With r2SCAN+rVV10, we obtain for the (001) face of RbSb2 in C2/m (top layer Sb, then Rb, from the bulk band edges) an electron affinity of 2.82 eV.